cyclo[C(CH2CH3)CH2CH2CH2CH](a) → cyclo[C(CH2CH3)CH2CH2CHCH](a) + H(a) step on a RuAl(100) slab with Al termination by r2SCAN+rVV10//rev-vdW-DF2 (remark: the same calculation in rev-vdW-DF2 missed its lab check) → forward activation barrier from the adsorbed reactant 0.96 eV, apparent activation energy relative to the gas-phase reactant 0.16 eV
α-cristobalite SiO2(101) slab terminated by 2.4 Me3SiO and 2.4 OH groups per nm² of surface, C atom (bonded to 3 H and C; one of 2 alike) of intact adsorbed AlMe2(OiPr), coverage = 0.61/nm2 by r2SCAN ΔSCF on r2SCAN+rVV10 geometries (remark: its lab check passed, but had no case like this; one of several forms of this termination) → C 1s XPS binding energy referred to the vacuum level of the surface before adsorption and calibrated to a single measured peak 288.96 eV
reaction Ir(NH3)(g) → Ir(g) + NH3(g) by CCSD(T)//ωB97X-D3(BJ) (remark: not checked against measurements) → bond cleavage energy at 0 K 1.05 eV
the aqueous equilibrium [InCl2(H2O)4]⁺ ⇌ [InCl2(OH)(H2O)3] + H⁺ by r2SCAN-D4/SMD//B3LYP-D4 with no outer waters and a literature proton hydration energy (remark: the same calculation in ωB97M-V/SMD missed its lab check; the method's mean absolute error on like measurements is 4.0 log units) → dissociation constant (pKa, 25 °C) 4.5
amorphous In-Ga oxide (In:Ga = 1:5), O atom (bonded to 3 Ga; 3.47 Å from the defect) at interstitial H (charge -1; as H on metal; nearest metals Ga at 1.6 Å, Ga at 2.6 Å, Ga at 3.1 Å, Ga at 3.2 Å and Ga at 3.3 Å) by r2SCAN meta-GGA (remark: such values missed their lab check; a learned potential made the glass; usually not the lowest form at this charge) → ¹⁷O quadrupolar coupling constant C_Q -4.40 MHz, EFG tensor asymmetry 0.88
surface reaction CH3C(CH2)NH2_ads → CH3C(CH)NH2_ads + H_ads on NiAl(110), Al/Ni termination by RPBE//rev-vdW-DF2 → forward activation barrier from the adsorbed reactant 1.16 eV, apparent activation energy relative to the gas-phase reactant 1.01 eV
bare NiSi(010), in the setting Pnma, whose b is the shortest axis, surface Si atom (bonded to 4 Ni and Si, and to Cl and Mo of the adsorbate; 0.1 Å above the adsorbate-free surface's top heavy atom) beside intact adsorbed MoO2Cl2, coverage 0.89 per nm² by r2SCAN ΔSCF on r2SCAN+rVV10 geometries (remark: its lab check passed, but had no case like this; the thin slab distorts; the surface is metastable, as it has a lower form) → EB(Si 2p3/2) (EF = 0, calibrated to one experimental line) 100.03 eV, XPS chemical shift of Si 2p3/2 from the substrate component 0.47 eV, Si 2p3/2 initial-state shift vs. the substrate line 0.34 eV, Si 2p3/2 XPS shift due to final-state effects, measured from the substrate's own peak 0.13 eV
SnO2 (P42/mnm) with Zr on 6.25% of the Sn sites (1.7×10²¹ cm⁻³), periodic array of neutral dopants, at the undoped r2SCAN lattice, site symmetry mmm by r2SCAN meta-GGA (remark: not checked against measurements) → average distance from Zr to its nearest neighbors 2.090 Å, smallest first-neighbour distance around zirconium 2.087 Å, longest bond length around Zr 2.092 Å, Zr off-centering distance 0.00 Å, average first-shell distance around the replaced atom in the undoped lattice 2.064 Å
gas-phase dissociative electron attachment e⁻ + AlMe2(OtBu) → AlMe2⁻ + OtBu by r2SCAN-D4//ωB97X-D3(BJ) (remark: not checked against measurements) → 0 K thermochemical limit for the reaction 4.09 eV
aqueous [VO(OH)3(H2O)]⁻, distorted trigonal bipyramidal, doublet by ωB97M-V/SMD//B3LYP-D4 with no outer waters → V–oxo bond order (Wiberg) 1.76, lowest V–hydroxide bond order (Wiberg) 0.61, WBI_max(V–OH) 0.62, V–OH2 Wiberg bond index 0.23
Si(100)-(2×1) with H-Si-Si-H surface dimers (one H per dimer atom), reaction PCl3 → PCl2* + Cl*, 1.18 nm² surface unit cell by ωB97M-V//r2SCAN+rVV10 (remark: r2SCAN+rVV10 missed its lab check on barriers) → reaction barrier from the adsorbed state 1.76 eV, energy of the transition state with respect to the separated reactants 1.37 eV
amorphous InGaZnO_x (In/Ga/Zn molar ratio 5/1/6), O atom (neighbours Ga at 1.97 Å (which has 5 O), Zn at 2.06 Å (5 O), In at 2.11 Å (5 O), In at 2.24 Å (6 O); 2.59 Å from the defect) at an O vacancy (charge 0; the missing O was bonded to 3 In and 1 Zn; nearest metals In at 1.5 Å, Zn at 1.8 Å, In at 2.3 Å, In at 2.9 Å and Zn at 3.3 Å) by r2SCAN ΔSCF (remark: not checked against measurements; a learned potential made the glass) → O 1s XPS binding energy shift vs. the mean over O atoms in the defect-free film 0.33 eV
low-density non-crystalline InGaZnO4 (mass density 5.24 g/cm³), O atom (bonded to 2 In, 1 Ga and 1 Zn; to 1 In, 1 Ga and 1 Zn without the defect; 2.86 Å from the defect) at an O vacancy holding two H (charge 0; as two H on metals; the missing O was bonded to 2 Ga and 1 Zn; nearest metals Ga at 1.7 Å, Ga at 1.9 Å, Zn at 3.4 Å, In at 3.9 Å and Ga at 4.1 Å) by HSE06 on r2SCAN geometries (remark: such values missed their lab check; a learned potential made the glass) → ¹⁷O quadrupolar coupling constant C_Q 3.50 MHz
amorphous Ga2O3, H atom (neighbours Ga at 1.77 Å (which has 4 O); nearest O at 1.86 and 2.54 Å) at interstitial H (charge 0; as H on metal; nearest metals Ga at 1.8 Å, Ga at 2.3 Å, Ga at 2.7 Å, Ga at 3.0 Å and Ga at 3.0 Å) by LAK on r2SCAN geometries (remark: a learned potential made the glass; this form is never the stable one in HSE06) → s-projected atomic spin population (PAW sphere) 0.235 electrons
surface reaction SiH2OC(CH3)(CHC(CH3)(O))(ads) → SiHOC(CH3)(CHC(CH3)(O))(ads) + H(ads) on CsCl-type RuSi(110) with Ru/Si termination by r2SCAN+rVV10//rev-vdW-DF2 (remark: the same calculation in rev-vdW-DF2 missed its lab check) → forward activation barrier from the adsorbed reactant 0.55 eV
free-standing monolayer ZrNCl (β) by dielectric-dependent range-separated hybrid r2SCAN (remark: such values missed their lab check) → absolute valence band edge energy on the vacuum scale -7.97 eV